crystal & symmetry & theory & result \\
\hline
YNi4Zn & F-43m, No. 216 & r²SCAN & unscreened free-electron (Drude) plasma energy 3.78 eV; energy of the lowest plasmon mode 10.06 eV; localised surface plasmon Q factor (−ε1/ε2) for 633 nm light 0.67; solar-weighted absorptance of an optically thick sample 37 %; fraction of daylight transmitted by a 10-nm-thick film 29 %; mean imaginary part of the interband dielectric function from 800 to 2500 nm 54 \\
rhombohedral Gd2Co17 & - & r²SCAN & unscreened free-electron (Drude) plasma energy 3.61 eV; energy of the lowest plasmon mode 9.08 eV; localised surface plasmon Q factor (−ε1/ε2) for 633 nm light 0.08; solar-weighted absorptance of an optically thick sample 35 %; fraction of daylight transmitted by a 10-nm-thick film 19 %; width of the photon-energy range with hyperbolic dispersion 0.00 eV \\
HfZrNi & Ima2 & r²SCAN & unscreened free-electron (Drude) plasma energy 2.44 eV; unscreened plasma energy (minimum over polarisation directions) 2.37 eV; energy of the lowest plasmon mode 16.32 eV; localised surface plasmon Q factor (−ε1/ε2) for 633 nm light 0.34; solar-weighted absorptance of an optically thick sample 34 %; fraction of daylight transmitted by a 10-nm-thick film 22 % \\
Y2PdAu8 & Immm, No. 71 & r²SCAN & unscreened free-electron (Drude) plasma energy 4.40 eV; unscreened plasma energy (minimum over polarisation directions) 4.26 eV; energy of the lowest plasmon mode 10.91 eV; localised surface plasmon Q factor (−ε1/ε2) for 633 nm light 0.01; solar-weighted absorptance of an optically thick sample 41 %; fraction of daylight transmitted by a 10-nm-thick film 27 % \\
Pr2Pd3Ge5 & Ibam & r²SCAN & unscreened free-electron (Drude) plasma energy 3.27 eV; unscreened plasma energy (minimum over polarisation directions) 2.52 eV; energy of the lowest plasmon mode 14.51 eV; localised surface plasmon Q factor (−ε1/ε2) for 633 nm light 0.07; solar-weighted absorptance of an optically thick sample 41 %; fraction of daylight transmitted by a 10-nm-thick film 25 % \\
Rb3K2BaBr6 & C2/m, No. 12 & r2SCAN+rVV10 & unscreened free-electron (Drude) plasma energy 1.83 eV; unscreened plasma energy (minimum over polarisation directions) 1.33 eV; energy of the lowest plasmon mode 1.43 eV; onset of interband transitions 5.89 eV; above-plasmon transparency window width 4.47 eV; solar-weighted absorptance of an optically thick sample 83 % \\
AlCrAsO6 & P-31c & r2SCAN+U & unscreened free-electron (Drude) plasma energy 1.66 eV; unscreened plasma energy (minimum over polarisation directions) 1.20 eV; energy of the lowest plasmon mode 1.55 eV; above-plasmon transparency window width 2.38 eV; solar-weighted absorptance of an optically thick sample 80 %; fraction of daylight transmitted by a 10-nm-thick film 90 % \\
Ca3N & P63/mcm, No. 193 & r2SCAN+rVV10 & unscreened free-electron (Drude) plasma energy 3.34 eV; unscreened plasma energy (minimum over polarisation directions) 2.79 eV; energy of the lowest plasmon mode 2.12 eV; above-plasmon transparency window width 0.11 eV; localised surface plasmon Q factor (−ε1/ε2) for 633 nm light 1.8; solar-weighted absorptance of an optically thick sample 46 % \\
Ru2AlAs & P4/mmm, No. 123 & r²SCAN & unscreened free-electron (Drude) plasma energy 5.66 eV; unscreened plasma energy (minimum over polarisation directions) 5.56 eV; energy of the lowest plasmon mode 23.02 eV; solar-weighted absorptance of an optically thick sample 45 %; fraction of daylight transmitted by a 10-nm-thick film 20 %; width of the photon-energy range with hyperbolic dispersion 0.00 eV \\
TiNbAuGa & Pmmm, No. 47 & r²SCAN & unscreened free-electron (Drude) plasma energy 3.52 eV; unscreened plasma energy (minimum over polarisation directions) 3.26 eV; energy of the lowest plasmon mode 15.10 eV; localised surface plasmon Q factor (−ε1/ε2) for 633 nm light 0.06; solar-weighted absorptance of an optically thick sample 42 %; fraction of daylight transmitted by a 10-nm-thick film 29 % \\
Ca2Pt3AgAl4 & P-4m2, No. 115 & r²SCAN & unscreened free-electron (Drude) plasma energy 4.71 eV; unscreened plasma energy (minimum over polarisation directions) 3.72 eV; energy of the lowest plasmon mode 13.53 eV; localised surface plasmon Q factor (−ε1/ε2) for 633 nm light 1.3; solar-weighted absorptance of an optically thick sample 27 %; fraction of daylight transmitted by a 10-nm-thick film 36 % \\
Y3Mg2Zr2 & Cmmm, No. 65 & r²SCAN & unscreened free-electron (Drude) plasma energy 2.42 eV; unscreened plasma energy (minimum over polarisation directions) 2.19 eV; energy of the lowest plasmon mode 10.48 eV; localised surface plasmon Q factor (−ε1/ε2) for 633 nm light 0.21; solar-weighted absorptance of an optically thick sample 41 %; fraction of daylight transmitted by a 10-nm-thick film 26 % \\
TaNbInC & P-3m1, No. 164 & r²SCAN & unscreened free-electron (Drude) plasma energy 4.32 eV; unscreened plasma energy (minimum over polarisation directions) 3.03 eV; energy of the lowest plasmon mode 17.76 eV; solar-weighted absorptance of an optically thick sample 47 %; fraction of daylight transmitted by a 10-nm-thick film 25 %; width of the photon-energy range with hyperbolic dispersion 0.00 eV \\
ordered Hf0.25Zr0.75 & Pmmn, No. 59 & r²SCAN & unscreened free-electron (Drude) plasma energy 3.87 eV; unscreened plasma energy (minimum over polarisation directions) 3.71 eV; energy of the lowest plasmon mode 7.91 eV; localised surface plasmon Q factor (−ε1/ε2) for 633 nm light 0.07; solar-weighted absorptance of an optically thick sample 38 %; fraction of daylight transmitted by a 10-nm-thick film 15 % \\
Rh4Zn3Sn & P4/mmm, No. 123 & r²SCAN & unscreened free-electron (Drude) plasma energy 5.59 eV; unscreened plasma energy (minimum over polarisation directions) 5.53 eV; energy of the lowest plasmon mode 18.37 eV; solar-weighted absorptance of an optically thick sample 43 %; fraction of daylight transmitted by a 10-nm-thick film 25 %; width of the photon-energy range with hyperbolic dispersion 0.00 eV \\
Ag3S2 & Fdd2, No. 43 & r²SCAN & unscreened free-electron (Drude) plasma energy 2.85 eV; unscreened plasma energy (minimum over polarisation directions) 1.08 eV; energy of the lowest plasmon mode 12.17 eV; solar-weighted absorptance of an optically thick sample 66 %; fraction of daylight transmitted by a 10-nm-thick film 70 %; width of the photon-energy range with hyperbolic dispersion 0.11 eV \\
Y3Ag2In3 & P-62m & r²SCAN & unscreened free-electron (Drude) plasma energy 4.10 eV; unscreened plasma energy (minimum over polarisation directions) 3.20 eV; energy of the lowest plasmon mode 12.26 eV; localised surface plasmon Q factor (−ε1/ε2) for 633 nm light 0.45; solar-weighted absorptance of an optically thick sample 40 %; fraction of daylight transmitted by a 10-nm-thick film 32 % \\
Co2AuAl3 & P4/mmm, No. 123 & r²SCAN & unscreened free-electron (Drude) plasma energy 6.14 eV; unscreened plasma energy (minimum over polarisation directions) 5.45 eV; energy of the lowest plasmon mode 19.00 eV; solar-weighted absorptance of an optically thick sample 43 %; fraction of daylight transmitted by a 10-nm-thick film 33 %; width of the photon-energy range with hyperbolic dispersion 0.00 eV \\
Sr4Zn3In & Pmm2, No. 25 & r²SCAN & unscreened free-electron (Drude) plasma energy 3.48 eV; unscreened plasma energy (minimum over polarisation directions) 1.98 eV; energy of the lowest plasmon mode 10.25 eV; localised surface plasmon Q factor (−ε1/ε2) for 633 nm light 0.80; solar-weighted absorptance of an optically thick sample 38 %; fraction of daylight transmitted by a 10-nm-thick film 47 % \\
RuH & Fm-3m & r²SCAN & unscreened free-electron (Drude) plasma energy 8.74 eV; energy of the lowest plasmon mode 6.77 eV; localised surface plasmon Q factor (−ε1/ε2) for 633 nm light 0.61; solar-weighted absorptance of an optically thick sample 24 %; fraction of daylight transmitted by a 10-nm-thick film 15 %; mean imaginary part of the interband dielectric function from 800 to 2500 nm 43 \\
HfNb2Pd9 & I4/mmm, No. 139 & r²SCAN & unscreened free-electron (Drude) plasma energy 4.07 eV; unscreened plasma energy (minimum over polarisation directions) 2.75 eV; energy of the lowest plasmon mode 9.70 eV; solar-weighted absorptance of an optically thick sample 45 %; fraction of daylight transmitted by a 10-nm-thick film 15 %; width of the photon-energy range with hyperbolic dispersion 0.00 eV \\
MnPd5Ag2 & I4/mmm, No. 139 & r²SCAN & unscreened free-electron (Drude) plasma energy 5.51 eV; unscreened plasma energy (minimum over polarisation directions) 5.14 eV; localised surface plasmon Q factor (−ε1/ε2) for 633 nm light 0.43; solar-weighted absorptance of an optically thick sample 35 %; fraction of daylight transmitted by a 10-nm-thick film 24 %; width of the photon-energy range with hyperbolic dispersion 0.00 eV \\
La4MgGa2 & R-3m, No. 166 & r²SCAN & unscreened free-electron (Drude) plasma energy 2.66 eV; energy of the lowest plasmon mode 11.41 eV; solar-weighted absorptance of an optically thick sample 42 %; fraction of daylight transmitted by a 10-nm-thick film 21 %; width of the photon-energy range with hyperbolic dispersion 0.00 eV; mean imaginary part of the interband dielectric function from 800 to 2500 nm 34 \\
Mg4Ag3Zn2 & C2/m, No. 12 & r²SCAN & unscreened free-electron (Drude) plasma energy 7.58 eV; unscreened plasma energy (minimum over polarisation directions) 7.40 eV; energy of the lowest plasmon mode 9.63 eV; localised surface plasmon Q factor (−ε1/ε2) for 633 nm light 1.1; solar-weighted absorptance of an optically thick sample 20 %; fraction of daylight transmitted by a 10-nm-thick film 19 % \\